Au1 In1 O4 Zn2 [No. 160]; DFT-r2SCAN; crystal density: 7.96 g cm⁻³; energy above the convex hull of competing phases: 14 meV per atom